[r²SCAN] Pt (Fm-3m), As on Pt's site at the coherent twin boundary on (111) (remark: this method missed its lab check): change in the fault energy per 1% of sites (estimated for a dilute random solution) = -6.1 mJ/m²